With HSE06 hybrid DFT, we obtain for the IrMn5 (10-10) surface in P-62m, No. 189 (15.1 Å film) a calculated band gap of 0.00 eV. With LAK, we obtain for Ag5Mg5Sr2 in Pmmm, No. 47 (remark: doubtful: it includes the strain energy of another functional's geometry) a formation energy of -0.13 eV/atom. With r2SCAN meta-GGA, we obtain for AlCNSi in P3m1, No. 156 a bulk modulus of 218 GPa. Calculations on Au8Fe3MnZn4 in Pm-3m, No. 221 with MACE-MPA-0 (machine-learned potential) yield a formation energy of -0.03 eV/atom. Calculations on In2O4Sr in Fd-3m, No. 227 with MACE-MPA-0 (machine-learned potential) yield a shear modulus (Hill average) of 30.89 GPa, a Young's modulus (Hill average) of 84.76 GPa, an elastic constant C11 of 129.7 GPa, an elastic constant C12 of 100.8 GPa, an elastic constant C44 of 51.03 GPa and a Poisson's ratio (Hill average) of 0.372. With GGA-PBEsol, we obtain for an Al_Co center in CoNbRu3Ti3 in Amm2, No. 38 (1 in 4) a density of states within about 0.4 eV of the Fermi level of 0.646 states/eV per atom, a spin polarisation near the Fermi level of 7.44 %, a net spin moment of the cell of 4.426 μB and a largest spin moment on one atom of 1.264 μB. With GGA-PBEsol, we obtain for a F_O center (site 2 of 3) in O5PW in C2/c, No. 15 (1 in 20) a substitution energy of 1.20 eV. With GGA-PBEsol, we obtain for an Au_Ru center in AgCRuSc2 in P4/mmm, No. 123 (1 in 6) a density of states within about 0.4 eV of the Fermi level of 0.485 states/eV per atom. Measurements on undoped MgO3Si (enstatite, Pbca) find a band gap of 8.8 eV (300 K, normal-incidence specular reflectance). Calculations on a Ga_Mg center in MgO3Si perovskite (1 in 8) with CAM-B3LYP yield a calculated widest gap near the Fermi level of 4.744 eV, a calculated gap between filled and empty levels of 4.646 eV, a net spin moment of the cell of 1 μB and a largest spin moment on one atom of 0.311 μB. Calculations on the (100) surface of Rh3Pt in I4/mmm (7.6 Å film) with HISS yield a calculated band gap of 0.00 eV. With HISS, we obtain for AlCu4La2Sn3 in P-4m2, No. 115 a density of states within about 0.4 eV of the Fermi level of 0.307 states/eV per atom. Calculations on an As_Sn center (site 2 of 2) in Ru4ScSn3 in I4/mmm, No. 139 (1 in 12) with HISS yield a density of states within about 0.4 eV of the Fermi level of 0.150 states/eV per atom. Calculations on the (101) surface of Nb2Cu in I4/mcm (13.3 Å film) with r2SCAN+SOC yield a work function of 4.13 eV. Calculations on the MnNb2Si2 (100) surface in P4/mbm, No. 127 (6.3 Å film) with GGA-PBEsol (remark: not the ground state) yield a density of states within about 0.2 eV of the Fermi level of 0.821 states/eV per atom, a spin polarisation near the Fermi level of 37.84 % and a largest spin moment on one atom of 1.941 μB. Calculations on a Ta_Hf center in As4CaHfY2 in P2/m, No. 10 (1 in 4) with r2SCAN meta-GGA yield a density of states within about 0.4 eV of the Fermi level of 0.160 states/eV per atom. Calculations on a Sb_Mg center in Cl4Li2Mg in Cmmm, No. 65 (1 in 4) with PBE0-1/3 yield a calculated gap between filled and empty levels of 3.139 eV, a net spin moment of the cell of 1 μB and a largest spin moment on one atom of 0.616 μB. Calculations on the Al2O6W (11-20) surface in P-31m, No. 162 (4.8 Å film) with DFT-LDA yield an ionization potential of 7.90 eV. Calculations on the (11-20) surface of SrZnO2 in R-3m (5.7 Å film) with DFT-LDA yield an electron affinity of 2.65 eV. Calculations on the In2O6SnSr (11-20) surface in R-3, No. 148 (11.1 Å film) with HSE06 hybrid DFT yield an electron affinity of 4.10 eV. Calculations on the HLaO (11-20) surface in R-3m, No. 166 (10.0 Å film) with GGA-PBEsol yield an electron affinity of 1.35 eV. With MACE-MPA-0 (machine-learned potential), we obtain for Ta3Ti3WCo5 in Imm2 a transverse speed of sound in a polycrystal of 1.867 km/s and an elastic Debye temperature of 259.2 K. Calculations on an isolated sheet of Al2Mg2Se3Te2 in P-3m1, No. 164 (1 layer) with GAM (remark: doubtful: it includes the strain energy of another functional's geometry) yield a formation energy of -0.34 eV/atom. Calculations on the Fe4Pd3Pt2 (100) surface in C2/m, No. 12 (8.0 Å film) with r2SCAN meta-GGA yield a mean distance to the nearest neighbour of 2.559 Å, a distance between the film's outermost nuclei of 6.859 Å and a shortest distance between two atoms of 2.518 Å. With vdW-DF, we obtain for the AlTaY (100) surface in P4/nmm, No. 129 (10.1 Å film) (remark: doubtful: it includes the strain energy of another functional's geometry) a surface energy of 1.59 J/m2.